First-principles data

mBEEF run on YScVAsO8 (I-4m2, No. 119) finished: ΔE_mix vs. I-4m2 Y2VAsO8 and I-4m2 Sc2VAsO8 = 24.04 meV atom⁻¹